cubic ZnSc26N27 (space group Fm-3m, #225) was studied in DFT (r2SCAN), where its mass per unit volume equals 4.37 g/cc, its energy above the convex hull of competing phases equals 28 meV/atom, its E_coh per atom equals 6.43 eV/atom and its electronic DOS g(E_F) equals 0.11 per eV per atom.